Computed values

melt-quenched amorphous silicon-carbon-nitrogen-hydrogen (27 at.% Si, 55 at.% C, 11 at.% N and 7 at.% H, ρ = 2.098 g/cm³); r2SCAN+rVV10 (remark: a learned potential made the glass; this method failed its lab check; its conductivities tend to be low); Allen-Feldman thermal conductivity at 100 K 0.391 W/m·K; Allen-Feldman thermal conductivity at 150 K 0.598 W/m·K; Allen-Feldman thermal conductivity at 200 K 0.750 W/m·K; Allen-Feldman thermal conductivity at 250 K 0.858 W/m·K; Allen-Feldman thermal conductivity at 400 K 1.04 W/m·K; Allen-Feldman thermal conductivity at 500 K 1.10 W/m·K